Computed values

Task: estimate the r²SCAN+rVV10 result for NaGaSn2Cl6 [R3].
Answer: density of states effective mass for electrons 4.6 mₑ, CB effective density of states at 300 K 2.5e+20 cm^-3, E_CB2 − E_CB1 0.25 eV, valence-band hole effective mass 2.2 mₑ, hole DOS effective mass 3.1 mₑ and N_v at 300 K 1.4e+20 cm^-3

Task: estimate the r2SCAN result for Li5TiP3 [C2/c].
Answer: density of states effective mass for electrons 1.4 mₑ, CB effective density of states at 300 K 4.1e+19 cm^-3, E_CB2 − E_CB1 0.39 eV, valence-band hole effective mass 1.1 mₑ, hole DOS effective mass 2.7 mₑ and N_v at 300 K 1.1e+20 cm^-3

Task: estimate the r2SCAN result for Fr2LiTlF6 [Fm-3m].
Answer: density of states effective mass for electrons 0.78 mₑ, CB effective density of states at 300 K 1.7e+19 cm^-3, E_CB2 − E_CB1 4.81 eV, valence-band hole effective mass 2.8 mₑ, hole DOS effective mass 5.4 mₑ and N_v at 300 K 3.1e+20 cm^-3

Q: What does r2SCAN give for YZr2F11 [Ibam]?
A: The density of states effective mass for electrons is 5.0 mₑ, the CB effective density of states at 300 K is 2.8e+20 cm^-3, the E_CB2 − E_CB1 is 0.06 eV, the valence-band hole effective mass is 9.5 mₑ, the hole DOS effective mass is 9.9 mₑ and the N_v at 300 K is 7.9e+20 cm^-3.

Task: estimate the r²SCAN+rVV10 result for Hg2CdS3 [Cmc21].
Answer: density of states effective mass for electrons 0.062 mₑ, CB effective density of states at 300 K 3.8e+17 cm^-3, E_CB2 − E_CB1 1.60 eV, valence-band hole effective mass 0.98 mₑ, hole DOS effective mass 1.5 mₑ and N_v at 300 K 4.5e+19 cm^-3

Q: What does r2SCAN give for ScV3O9 [C2/c]?
A: The density of states effective mass for electrons is 1.9 mₑ, the CB effective density of states at 300 K is 6.4e+19 cm^-3, the E_CB2 − E_CB1 is 0.14 eV, the valence-band hole effective mass is 9.6 mₑ, the hole DOS effective mass is 14 mₑ and the N_v at 300 K is 1.2e+21 cm^-3.

Q: What does r2SCAN give for MgCd2UO6 [P21/c]?
A: The density of states effective mass for electrons is 26 mₑ, the CB effective density of states at 300 K is 3.3e+21 cm^-3, the E_CB2 − E_CB1 is 0.00 eV, the valence-band hole effective mass is 1.8 mₑ, the hole DOS effective mass is 2.0 mₑ and the N_v at 300 K is 6.9e+19 cm^-3.

Q: What does r2SCAN give for MgSe2O7 [P-1]?
A: The density of states effective mass for electrons is 0.70 mₑ, the CB effective density of states at 300 K is 1.5e+19 cm^-3, the E_CB2 − E_CB1 is 0.79 eV, the valence-band hole effective mass is 11 mₑ, the hole DOS effective mass is 8.9 mₑ and the N_v at 300 K is 6.7e+20 cm^-3.

Task: estimate the r²SCAN+U result for K3CrW2O9 [P-3m1].
Answer: density of states effective mass for electrons 3.0 mₑ, CB effective density of states at 300 K 1.3e+20 cm^-3, splitting between the lowest CB and the next like-spin CB 0.07 eV, valence-band hole effective mass 3.1 mₑ, hole DOS effective mass 6.1 mₑ and N_v at 300 K 3.8e+20 cm^-3

Q: What does r²SCAN+rVV10 give for C17H13F3O2S [P-1]?
A: The density of states effective mass for electrons is 2.7 mₑ, the CB effective density of states at 300 K is 1.1e+20 cm^-3, the E_CB2 − E_CB1 is 0.06 eV, the valence-band hole effective mass is 21 mₑ, the hole DOS effective mass is 9.2 mₑ and the N_v at 300 K is 7e+20 cm^-3.

Task: estimate the r2SCAN result for TlPaGeO5 [C2/c].
Answer: density of states effective mass for electrons 25 mₑ, CB effective density of states at 300 K 3.2e+21 cm^-3, E_CB2 − E_CB1 0.00 eV, valence-band hole effective mass 1.7 mₑ, hole DOS effective mass 1.8 mₑ and N_v at 300 K 6.1e+19 cm^-3

Q: What does r2SCAN give for SrCa2IrO6 [P21/c]?
A: The density of states effective mass for electrons is 7.1 mₑ, the CB effective density of states at 300 K is 4.7e+20 cm^-3, the splitting between the lowest CB and the next like-spin CB is 0.00 eV, the valence-band hole effective mass is 6.1 mₑ, the hole DOS effective mass is 5.0 mₑ and the N_v at 300 K is 2.8e+20 cm^-3.

Q: What does r²SCAN+U give for Rb3U4O12 [R-3m]?
A: The density of states effective mass for electrons is 23 mₑ, the CB effective density of states at 300 K is 2.8e+21 cm^-3, the splitting between the lowest CB and the next like-spin CB is 0.04 eV, the hole DOS effective mass is 48 mₑ, the N_v at 300 K is 8.2e+21 cm^-3 and the VB1–VB2 splitting in the spin channel of the VBM is 0.00 eV.

Task: estimate the r2SCAN result for Rb2Ba(CO3)2 [R-3m].
Answer: density of states effective mass for electrons 0.75 mₑ, CB effective density of states at 300 K 1.6e+19 cm^-3, E_CB2 − E_CB1 1.46 eV, valence-band hole effective mass 3.7 mₑ, hole DOS effective mass 4.6 mₑ and N_v at 300 K 2.5e+20 cm^-3

Task: estimate the r2SCAN result for RaZnOS [Cmcm].
Answer: density of states effective mass for electrons 0.25 mₑ, CB effective density of states at 300 K 3.1e+18 cm^-3, E_CB2 − E_CB1 1.05 eV, valence-band hole effective mass 0.81 mₑ, hole DOS effective mass 1.1 mₑ and N_v at 300 K 2.9e+19 cm^-3

Q: What does r²SCAN+rVV10 give for La3N2Br3 [Cmcm]?
A: The density of states effective mass for electrons is 1.4 mₑ, the CB effective density of states at 300 K is 4.2e+19 cm^-3, the E_CB2 − E_CB1 is 0.00 eV, the valence-band hole effective mass is 2.8 mₑ, the hole DOS effective mass is 6.9 mₑ and the N_v at 300 K is 4.5e+20 cm^-3.

Q: What does r2SCAN give for Li3CaCrN3 [R-3]?
A: The density of states effective mass for electrons is 7.5 mₑ, the CB effective density of states at 300 K is 5.1e+20 cm^-3, the splitting between the lowest CB and the next like-spin CB is 0.08 eV, the valence-band hole effective mass is 11 mₑ, the hole DOS effective mass is 20 mₑ and the N_v at 300 K is 2.3e+21 cm^-3.

Q: What does r²SCAN+U give for Rb3CeU2O9 [P3m1]?
A: The density of states effective mass for electrons is 32 mₑ, the CB effective density of states at 300 K is 4.6e+21 cm^-3, the splitting between the lowest CB and the next like-spin CB is 0.13 eV, the separation between E_c↑ and E_c↓ is 0.02 eV, the hole DOS effective mass is 23 mₑ and the N_v at 300 K is 2.8e+21 cm^-3.

Q: What does r2SCAN give for K2TlCdF5 [Immm]?
A: The density of states effective mass for electrons is 1.1 mₑ, the CB effective density of states at 300 K is 3e+19 cm^-3, the E_CB2 − E_CB1 is 0.44 eV, the valence-band hole effective mass is 1.9 mₑ, the hole DOS effective mass is 6.8 mₑ and the N_v at 300 K is 4.4e+20 cm^-3.

Task: estimate the r²SCAN+rVV10 result for C6H13InO3 [P1].
Answer: density of states effective mass for electrons 2.4 mₑ, CB effective density of states at 300 K 9.2e+19 cm^-3, E_CB2 − E_CB1 0.14 eV, valence-band hole effective mass 19 mₑ, hole DOS effective mass 13 mₑ and N_v at 300 K 1.2e+21 cm^-3

Task: estimate the r2SCAN result for KLiWO4·H2O [Pbca].
Answer: density of states effective mass for electrons 9.5 mₑ, CB effective density of states at 300 K 7.3e+20 cm^-3, E_CB2 − E_CB1 0.00 eV, valence-band hole effective mass 12 mₑ, hole DOS effective mass 10 mₑ and N_v at 300 K 8.2e+20 cm^-3

Q: What does r²SCAN+rVV10 give for Na2CeN2 [P-3m1]?
A: The density of states effective mass for electrons is 14 mₑ, the CB effective density of states at 300 K is 1.4e+21 cm^-3, the E_CB2 − E_CB1 is 0.23 eV, the valence-band hole effective mass is 1.7 mₑ, the hole DOS effective mass is 2.7 mₑ and the N_v at 300 K is 1.1e+20 cm^-3.

Task: estimate the r²SCAN+rVV10 result for Rb3Nd2AcSe6 [C2/m].
Answer: density of states effective mass for electrons 1.2 mₑ, CB effective density of states at 300 K 3.3e+19 cm^-3, E_CB2 − E_CB1 0.40 eV, valence-band hole effective mass 0.96 mₑ, hole DOS effective mass 1.7 mₑ and N_v at 300 K 5.5e+19 cm^-3

Task: estimate the r²SCAN+rVV10 result for Cs2NpPu2S6 [C2/m].
Answer: density of states effective mass for electrons 5.3 mₑ, CB effective density of states at 300 K 3.1e+20 cm^-3, splitting between the lowest CB and the next like-spin CB 0.00 eV, separation between E_c↑ and E_c↓ 0.98 eV, valence-band hole effective mass 17 mₑ and hole DOS effective mass 10 mₑ